Calculated properties

According to r²SCAN+rVV10, Pm-3m LaZn(100) on Pnma GeSe(100), fit 3 has a minimum distance across the interface d_min of 2.38 Å and an interface dipole barrier of -0.868 eV.

At the r²SCAN+rVV10 level, P63/mmc TiSe(10-10) on I41/amd HfSiO4(101) shows a minimum distance across the interface d_min of 2.77 Å and an interface dipole barrier of -0.316 eV.

According to r²SCAN+rVV10, Ta(100) [Im-3m] on a TaON(11-1) [P2_1/c] substrate has a minimum distance across the interface d_min of 2.07 Å and an interface dipole barrier of -0.456 eV.

According to r²SCAN+rVV10, Fm-3m Cu(100) on Pnnm RuAs2(101) has a minimum distance across the interface d_min of 2.32 Å and an interface dipole barrier of -0.102 eV.